With DFT-r2SCAN, we obtain for Ge2 Rh5 Sc2 Zr1 (P4/mbm, tetragonal) an Im ε_inter at ħω = 0.5 eV of 55, an Im ε_inter at ħω = 0.75 eV of 46, an Im ε_inter at ħω = 1 eV of 35, an Im ε_inter at ħω = 1.25 eV of 26, an Im ε_inter at ħω = 1.5 eV of 20 and an Im ε_inter at ħω = 2 eV of 17.
Calculations on Ba2Pd5Si4 (Cmce) with DFT-r2SCAN yield an Im ε_inter at ħω = 3 eV of 8.3 and an Im ε_inter at ħω = 5 eV of 6.6.
Calculations on Al2 Cu4 La1 (I4/mmm, tetragonal) with DFT-r2SCAN yield an Im ε_inter at ħω = 3 eV of 15 and an Im ε_inter at ħω = 5 eV of 7.7.
Calculations on In1 Pd9 Y2 (P4/mmm, tetragonal) with DFT-r2SCAN yield an Im ε_inter at ħω = 0.5 eV of 68, an Im ε_inter at ħω = 0.75 eV of 35, an Im ε_inter at ħω = 1 eV of 23, an Im ε_inter at ħω = 1.25 eV of 16, an Im ε_inter at ħω = 1.5 eV of 18 and an Im ε_inter at ħω = 2 eV of 23.
With DFT-r2SCAN, we obtain for Al1 Ga1 Mg1 (P-6m2, hexagonal) an Im ε_inter at ħω = 0.5 eV of 59, an Im ε_inter at ħω = 0.75 eV of 108, an Im ε_inter at ħω = 1 eV of 50, an Im ε_inter at ħω = 1.25 eV of 34, an Im ε_inter at ħω = 1.5 eV of 35 and an Im ε_inter at ħω = 2 eV of 32.
With DFT-r2SCAN, we obtain for Nb5S4 (I4/m) an Im ε_inter at ħω = 0.5 eV of 63, an Im ε_inter at ħω = 0.75 eV of 46, an Im ε_inter at ħω = 1 eV of 32, an Im ε_inter at ħω = 1.25 eV of 26, an Im ε_inter at ħω = 1.5 eV of 24 and an Im ε_inter at ħω = 2 eV of 21.
With DFT-r2SCAN, we obtain for Ga1 Mg4 Sn3 Sr2 (P-4m2, tetragonal) an Im ε_inter at ħω = 3 eV of 22 and an Im ε_inter at ħω = 5 eV of 4.6.
With DFT-r2SCAN, we obtain for Ba1 Cu2 P2 Sr1 (P-3m1, trigonal) an Im ε_inter at ħω = 0.5 eV of 0.23, an Im ε_inter at ħω = 0.75 eV of 0.50, an Im ε_inter at ħω = 1 eV of 0.05, an Im ε_inter at ħω = 1.25 eV of 1.4, an Im ε_inter at ħω = 1.5 eV of 4.0 and an Im ε_inter at ħω = 2 eV of 7.7.
With DFT-r2SCAN, we obtain for Rh5 Sc2 Si2 Sn1 (P4/mbm, tetragonal) an Im ε_inter at ħω = 3 eV of 14 and an Im ε_inter at ħω = 5 eV of 8.6.
Calculations on Nb5VIr2 (P-4m2) with DFT-r2SCAN yield an Im ε_inter at ħω = 0.5 eV of 80, an Im ε_inter at ħω = 0.75 eV of 80, an Im ε_inter at ħω = 1 eV of 63, an Im ε_inter at ħω = 1.25 eV of 45, an Im ε_inter at ħω = 1.5 eV of 46 and an Im ε_inter at ħω = 2 eV of 39.
With DFT-r2SCAN, we obtain for Y2MgSnN (P4/mmm) an Im ε_inter at ħω = 3 eV of 11 and an Im ε_inter at ħω = 5 eV of 7.0.
With DFT-r2SCAN, we obtain for Al1 Ir3 Sc2 (Cmmm, orthorhombic) an Im ε_inter at ħω = 0.5 eV of 93, an Im ε_inter at ħω = 0.75 eV of 76, an Im ε_inter at ħω = 1 eV of 48, an Im ε_inter at ħω = 1.25 eV of 35, an Im ε_inter at ħω = 1.5 eV of 27 and an Im ε_inter at ħω = 2 eV of 17.
With DFT-r2SCAN, we obtain for Ge4 La2 Pt3 Sn1 (P-4m2, tetragonal) an Im ε_inter at ħω = 3 eV of 16 and an Im ε_inter at ħω = 5 eV of 8.2.
Calculations on Bi4 Ca1 Pd3 Sr2 (P-4m2, tetragonal) with r2SCAN+rVV10 yield an Im ε_inter at ħω = 0.5 eV of 63, an Im ε_inter at ħω = 0.75 eV of 37, an Im ε_inter at ħω = 1 eV of 19, an Im ε_inter at ħω = 1.25 eV of 13, an Im ε_inter at ħω = 1.5 eV of 8.9 and an Im ε_inter at ħω = 2 eV of 9.1.
Calculations on Al1 B4 Cr3 (Pmmm, orthorhombic) with DFT-r2SCAN yield an Im ε_inter at ħω = 3 eV of 13 and an Im ε_inter at ħω = 5 eV of 10.
Calculations on Nb2 P1 (Pnma, orthorhombic) with DFT-r2SCAN yield an Im ε_inter at ħω = 0.5 eV of 98, an Im ε_inter at ħω = 0.75 eV of 66, an Im ε_inter at ħω = 1 eV of 51, an Im ε_inter at ħω = 1.25 eV of 35, an Im ε_inter at ħω = 1.5 eV of 25 and an Im ε_inter at ħω = 2 eV of 22.